Computed values

| crystal | space group | system | functional | result |
|---|---|---|---|---|
| hexagonal MgZrSe2 | P63/mmc, #194 | - | r2SCAN meta-GGA | modulus of rigidity (Hill average) 55.47 GPa; Hill Young's modulus EH 138.3 GPa; C11 150.7 GPa; C12 47.85 GPa; C13 63.45 GPa |
| trigonal Pb2Cd3SnS6 | P3m1, #156 | - | PET-OMAD-S (machine-learned potential) | modulus of rigidity (Hill average) 27.00 GPa; Hill Young's modulus EH 71.11 GPa; C11 94.71 GPa; C12 43.99 GPa; C13 52.16 GPa; C33 97.11 GPa |
| orthorhombic LaPt4Si | Cmmm, #65 | - | MACE-MPA-0 (machine-learned potential) | modulus of rigidity (Hill average) 39.47 GPa; Hill Young's modulus EH 109.9 GPa; Hill-averaged Poisson ratio 0.392; longitudinal sound speed in the polycrystalline material 3.938 km/s; speed of sound (shear waves, polycrystal) 1.660 km/s; elastic Debye temperature θD 212.1 K |
| orthorhombic Hf3Ti2In3 | Immm, #71 | - | MACE-MPA-0 (machine-learned potential) | modulus of rigidity (Hill average) 46.22 GPa; Hill Young's modulus EH 121.3 GPa; Hill-averaged Poisson ratio 0.312; longitudinal sound speed in the polycrystalline material 4.159 km/s; speed of sound (shear waves, polycrystal) 2.172 km/s; elastic Debye temperature θD 263.6 K |
| trigonal In2Al4As3Sb3 | P3m1, #156 | - | GGA-PBEsol | modulus of rigidity (Hill average) 28.10 GPa; Hill Young's modulus EH 72.27 GPa; C11 97.75 GPa; C12 38.45 GPa; C13 31.63 GPa; C33 107.1 GPa |
| ZrS2 | R-3m | - | DFT-LDA | modulus of rigidity (Hill average) 20.06 GPa; Hill Young's modulus EH 51.97 GPa; C11 145.3 GPa; C12 31.05 GPa; C13 14.65 GPa |
| LuCr2AlO6 | R3 | on the lattice of ScCr2AlO6 | HSEsol | modulus of rigidity (Hill average) 114.7 GPa; Hill Young's modulus EH 301.0 GPa; C11 434.0 GPa; C12 228.3 GPa; C13 187.6 GPa; C33 355.7 GPa |
| orthorhombic ZrFeH | Pmma, #51 | - | GGA-PBEsol | modulus of rigidity (Hill average) 60.94 GPa; Hill Young's modulus EH 162.2 GPa; Hill-averaged Poisson ratio 0.331; longitudinal sound speed in the polycrystalline material 5.730 km/s; speed of sound (shear waves, polycrystal) 2.879 km/s; elastic Debye temperature θD 430.3 K |
| tetragonal BaAg2SiSe4 | I-42m, #121 | - | PET-MAD-S 1.6 (machine-learned potential) | modulus of rigidity (Hill average) 14.98 GPa; Hill Young's modulus EH 40.29 GPa; C11 70.27 GPa; C12 48.25 GPa; C13 32.26 GPa; C33 45.26 GPa |
| γ-H4NI | - | - | rev-vdW-DF2 | modulus of rigidity (Hill average) 8.14 GPa; Hill Young's modulus EH 20.05 GPa; C11 24.11 GPa; C12 12.44 GPa; C13 4.65 GPa |
| tetragonal RuIn3 | P42/mnm, #136 | - | SevenNet-0 (machine-learned potential) | modulus of rigidity (Hill average) 15.21 GPa; Hill Young's modulus EH 42.61 GPa; C11 99.82 GPa; C12 70.01 GPa; C13 60.95 GPa; C33 75.60 GPa |
| RhIn2 | Fddd | - | PET-MAD-S 1.6 (machine-learned potential) | modulus of rigidity (Hill average) 33.85 GPa; Hill Young's modulus EH 90.70 GPa; Hill-averaged Poisson ratio 0.340; longitudinal sound speed in the polycrystalline material 3.857 km/s; speed of sound (shear waves, polycrystal) 1.900 km/s; elastic Debye temperature θD 235.4 K |
| tetragonal TiPtAl2 | P4/mmm, #123 | - | MACE-MPA-0 (machine-learned potential) | modulus of rigidity (Hill average) 62.88 GPa; Hill Young's modulus EH 166.0 GPa; C11 229.5 GPa; C12 94.77 GPa; C13 134.2 GPa; C33 199.7 GPa |
| monoclinic Co2Fe4Ni3 | C2/m, #12 | - | EAM (force field) | modulus of rigidity (Hill average) 44.41 GPa; Hill Young's modulus EH 120.8 GPa; Hill-averaged Poisson ratio 0.360; longitudinal sound speed in the polycrystalline material 4.893 km/s; speed of sound (shear waves, polycrystal) 2.290 km/s; elastic Debye temperature θD 342.3 K |
| tetragonal Mn4Fe4Ni | I4/mmm, #139 | - | MEAM (force field) | modulus of rigidity (Hill average) 59.49 GPa; Hill Young's modulus EH 157.8 GPa; C11 198.8 GPa; C12 123.8 GPa; C13 135.7 GPa; C33 176.2 GPa |
| tetragonal NbMn4Mo5 | P4/mmm, #123 | - | PET-OMat-S (machine-learned potential) | modulus of rigidity (Hill average) 56.56 GPa; Hill Young's modulus EH 152.6 GPa; C11 229.0 GPa; C12 144.1 GPa; C13 127.1 GPa; C33 259.7 GPa |
| rhombohedral Hg3MgTe4 | R3m, #160 | - | DFT-LDA | modulus of rigidity (Hill average) 13.03 GPa; Hill Young's modulus EH 35.93 GPa; C11 72.67 GPa; C12 41.69 GPa; C13 36.14 GPa; C33 71.72 GPa |
| Sr2LaTaO6 | R-3 | - | GGA-PBEsol | modulus of rigidity (Hill average) 47.75 GPa; Hill Young's modulus EH 127.5 GPa; C11 231.3 GPa; C12 114.0 GPa; C13 74.67 GPa |
| cubic CaSiO3 perovskite | Pm-3m | - | GAM | modulus of rigidity (Hill average) 136.3 GPa; Hill Young's modulus EH 335.6 GPa; C11 306.4 GPa; C12 158.1 GPa; C44 204.8 GPa |
| tetragonal Hg2Cd3S4Se | I-4m2, #119 | - | MACE-MPA-0 (machine-learned potential) | modulus of rigidity (Hill average) 14.44 GPa; Hill Young's modulus EH 39.32 GPa; C11 73.30 GPa; C12 26.59 GPa; C13 42.32 GPa; C33 57.06 GPa |
| monoclinic Ag5Cu3 | P2/m, #10 | - | MACE-MPA-0 (machine-learned potential) | modulus of rigidity (Hill average) 26.81 GPa; Hill Young's modulus EH 73.41 GPa; Hill-averaged Poisson ratio 0.369; longitudinal sound speed in the polycrystalline material 3.674 km/s; speed of sound (shear waves, polycrystal) 1.675 km/s; elastic Debye temperature θD 223.7 K |
| trigonal ZrNbGaC | P3m1, #156 | P3m1 order with 33% unlike pairs | PET-OMat-S (machine-learned potential) | modulus of rigidity (Hill average) 90.07 GPa; Hill Young's modulus EH 223.9 GPa; frequency of the highest optical mode at Γ in the computed cell 611.8 cm-1; energy relative to the P-6m2 ordering with 33% unlike pairs -5.578 meV atom⁻¹; Hill-averaged Poisson ratio 0.243; longitudinal sound speed in the polycrystalline material 6.164 km/s |
| tetragonal W2Co4CuNi | P4/nmm, #129 | - | MACE-MPA-0 (machine-learned potential) | modulus of rigidity (Hill average) 116.9 GPa; Hill Young's modulus EH 304.3 GPa; C11 350.9 GPa; C12 208.7 GPa; C13 205.1 GPa; C33 362.8 GPa |
| Ti2Co4GaAl | I-4m2 | - | PET-OMat-S (machine-learned potential) | modulus of rigidity (Hill average) 75.49 GPa; Hill Young's modulus EH 196.7 GPa; frequency of the highest optical mode at Γ in the computed cell 348.1 cm-1; energy relative to the P4/mmm ordering with 100% unlike pairs 91.22 meV atom⁻¹; Hill-averaged Poisson ratio 0.303; longitudinal sound speed in the polycrystalline material 6.123 km/s |